Crystal; Space group; Case; Theory; Remark; Lowest phonon scattering resonance frequency (sharp or broad) from phase-shift analysis [THz]
w-aluminium nitride; -; W_Al, q = +1, spin state 2S = 2; r2SCAN + T-matrix; "not checked against measurements; the defect's scattering is probably a little low; a charged defect's resonance can depend on the cell's size; leaves out scattering by the defect's spin or reorientation"; 2.3
zinc blende aluminum monophosphide; -; H_P, neutral, H relaxed off-center, resembling a vacancy-interstitial pair; PBEsol (partly with r2SCAN force constants) + T-matrix; not checked against measurements; 2.2
zinc blende GeSi; -; Feᵢ, ordered configuration, charge state 0, spin S = 2/2; PBEsol (partly with r2SCAN force constants) + T-matrix; "not checked against measurements; leaves out scattering by the defect's spin or reorientation; from a small supercell, whose images affect the defect strongly; the real, disordered material conducts heat much less well"; 4.4
wurtzite indium mononitride; -; P_In, charge state +2; PBEsol (partly with r2SCAN force constants) + T-matrix; "not checked against measurements; the defect's scattering is probably a little low; a charged defect's resonance can depend on the cell's size; the host's gap nearly or wholly closes in this functional"; 4.0
rutile tin(IV) oxide; -; Si_Sn, zero net charge; HSE06 (partly with r2SCAN force constants) + T-matrix; not checked against measurements; 4.5
β-trisilicon tetranitride; No. 176; Zr_Si, zero net charge; PBEsol (partly with r2SCAN force constants) + T-matrix; "not checked against measurements; this method makes the pure crystal's conductivity far too high"; 3.8
ZnInGaO₄ (IGZO); No. 160; Gd_Zn, ordered cell, defect charge +1; r2SCAN + T-matrix; "not checked against measurements; the defect's scattering is probably a little low; a charged defect's resonance can depend on the cell's size; the real, disordered material conducts heat much less well"; 2.1
4H-carborundum; No. 186; Br_C, 4H polytype, +3 charge state at the carbon h site; r2SCAN + T-matrix; "not checked against measurements; the defect's scattering is probably a little low; a charged defect's resonance can depend on the cell's size"; 5.1
bixbyite In2O3; Ia-3; interstitial C, charge +4; r2SCAN + T-matrix; "not checked against measurements; the defect's scattering is probably a little low; a charged defect's resonance can depend on the cell's size"; 2.1
zinc blende aluminium arsenide; -; H_As, charge state +2, H relaxed off-center; PBEsol (partly with r2SCAN force constants) + T-matrix; "not checked against measurements; the defect's scattering is probably a little low; a charged defect's resonance can depend on the cell's size"; 4.2
hexagonal gallium mononitride; -; S_N, charge state +1; HSE06 (partly with r2SCAN force constants) + T-matrix; "not checked against measurements; the defect's scattering is probably a little low; a charged defect's resonance can depend on the cell's size"; 4.0
zinc blende boron monophosphide; No. 216; Tiᵢ, q = +1, spin state 2S = 3; r2SCAN + T-matrix; "not checked against measurements; leaves out scattering by the defect's spin or reorientation"; 8.3
monoclinic hafnium(IV) oxide; -; Fe_Hf, q = -1, spin state 2S = 5; PBEsol (partly with r2SCAN force constants) + T-matrix; "not checked against measurements; the defect's scattering is probably a little low; a charged defect's resonance can depend on the cell's size; leaves out scattering by the defect's spin or reorientation; the host's anharmonic force constants fit less well than usual"; 7.9
wurtzite zinc monoxide; -; Sb_Zn, charge state +3; r2SCAN + T-matrix; "not checked against measurements; the defect's scattering is probably a little low; a charged defect's resonance can depend on the cell's size; the change in the bonds probably reaches beyond the atoms calculated"; 1.6
diamond (C); -; manganese substitutional, charge +1, 2 unpaired electrons; HSE06 (partly with r2SCAN force constants) + T-matrix; "not checked against measurements; leaves out scattering by the defect's spin or reorientation; from a small supercell, whose images affect the defect strongly"; 6.7
MgO; Fm-3m; Ag on Mg's site, charge -1; PBEsol (partly with r2SCAN force constants) + T-matrix; "not checked against measurements; the defect's scattering is probably a little low; a charged defect's resonance can depend on the cell's size"; 3.1